First-principles data

DFT (LDA) run on yttrium niobate [No. 115] (remark: doubtful) finished: mean electron mass = 0.58 m_e
DFT (r2SCAN) run on In₂Al₃SbAs₄ [No. 8] finished: mean electron mass = 0.09 m_e